With GGA-PBE, we obtain for a sheet of HfSeTe (two layers, parallel, Te over Hf) (remark: doubtful) a work function φ of 4.84 eV.
With PBE+D3(BJ), we obtain for a 2D slab of NbS2 (niobium disulfide) (parallel-stacked bilayer, S on top of Nb) a work function φ of 6.10 eV.
With r2SCAN meta-GGA, we obtain for a 2D slab of TaS2 (tantalum disulfide) (bilayer, parallel stacking, S over S) a work function φ of 5.14 eV.
With PBE+D3(BJ), we obtain for a 2D slab of In2GaSe4 (bilayer, one layer rotated by 180°, Se directly above In) (remark: doubtful) a work function φ of 4.15 eV.
Calculations on a sheet of VSSe (two layers, turned 180°, Se over Se) with DFT-LDA (remark: doubtful) yield a work function φ of 5.63 eV.
With DFT-LDA, we obtain for a 2D slab of SiTe2 (silicon ditelluride) a work function φ of 4.89 eV.
With r²SCAN+rVV10, we obtain for a 2D slab of SnSTe (parallel-stacked bilayer, Te on top of S) (remark: doubtful) a work function φ of 5.71 eV.
With rVV10, we obtain for a 2D slab of GeGaSbTe4 (parallel-stacked bilayer, Te on top of Sb) (remark: doubtful) a work function φ of 5.04 eV.
Calculations on a 2D slab of ZrTe2 (zirconium ditelluride) (untwisted bilayer, Te over a subsurface Te site of the other layer) with GGA-PBE yield a work function φ of 4.80 eV.
With r2SCAN meta-GGA, we obtain for a 2D slab of B2CTe (remark: doubtful) a work function φ of 2.99 eV.
Calculations on a sheet of C with GGA-PBEsol (remark: doubtful) yield a work function φ of 4.30 eV.
With revPBE+D3(BJ), we obtain for a 2D slab of B2S2Te (bilayer, parallel stacking, S over S) a work function φ of 3.61 eV.
With LAK, we obtain for a 2D slab of SnSiCS (parallel-stacked bilayer, Sn on top of S) (remark: doubtful) a work function φ of 3.29 eV.
Calculations on a 2D slab of VS2 (vanadium disulfide) (2L, θ = 180°, S atop S) with DFT-LDA (remark: doubtful) yield a work function φ of 6.34 eV.
Calculations on a sheet of NbSSe (two layers, turned 180°, Se over S) with PBE+D3(BJ) (remark: doubtful) yield a work function φ of 5.86 eV.
Calculations on a 2D slab of Si (silicon) (two stacked monolayers, same orientation, silicon over hollow sites) with HSE06 hybrid DFT yield a work function φ of 4.99 eV.
Calculations on a 2D slab of ZrSeTe (2L, θ = 180°, Se atop Se) with LDA+SOC (remark: doubtful) yield a work function φ of 5.15 eV.
Calculations on a sheet of TiSe2 (two layers, turned 180°, Se over Ti) with PBE+D3(BJ) yield a work function φ of 5.35 eV.
With DFT-LDA, we obtain for a 2D slab of Al2GeI2 (bilayer, parallel stacking, I over I) a work function φ of 4.80 eV.
With rev-vdW-DF2, we obtain for a 2D slab of SrPbPI (bilayer, one layer rotated by 180°, Pb directly above P) (remark: doubtful) a work function φ of 6.20 eV.
Calculations on a 2D slab of HfSTe (2L, θ = 180°, Te atop Te) with DFT-LDA (remark: doubtful) yield a work function φ of 5.15 eV.
Calculations on a 2D slab of CrSe2 (chromium diselenide) (untwisted bilayer, Se over a subsurface Se site of the other layer) with DFT-LDA yield a work function φ of 5.77 eV.
With r²SCAN+rVV10, we obtain for a 2D slab of TaSe2 (tantalum diselenide) (2L, θ = 180°, Se-over-hollow registry) a work function φ of 5.61 eV.
With PBE+D3(BJ), we obtain for a 2D slab of NbSe2 (niobium diselenide) (2L, θ = 180°, Se-over-hollow registry) a work function φ of 5.56 eV.
With GGA-PBE, we obtain for a 2D slab of FeBr2 (iron(II) bromide) (untwisted bilayer, Br over a subsurface Br site of the other layer) a work function φ of 5.10 eV.
With DFT-LDA, we obtain for a 2D slab of TiSSe (parallel-stacked bilayer, S on top of Ti) (remark: doubtful) a work function φ of 5.70 eV.
With DFT-LDA, we obtain for a 2D slab of Cr2S2Se (parallel-stacked bilayer, S on top of Cr) a work function φ of 5.23 eV.
With PBE+D2, we obtain for a sheet of ZrCl (two layers, turned 180°, Cl over Cl) a work function φ of 3.89 eV.
With DFT-LDA, we obtain for a 2D slab of ScSbSeTe2 (bilayer, parallel stacking, Te over Te) (remark: doubtful) a work function φ of 5.86 eV.
Calculations on a 2D slab of SbNbC2 (parallel-stacked bilayer, Sb on top of Nb) with DFT-LDA (remark: doubtful) yield a work function φ of 4.93 eV.
With GGA-PBEsol, we obtain for a 2D slab of TaSTe (remark: doubtful) a work function φ of 4.21 eV.
Calculations on a 2D slab of GeBiSbSe4 (untwisted bilayer, Se over a subsurface Se site of the other layer) with rSCAN (remark: doubtful) yield a work function φ of 4.85 eV.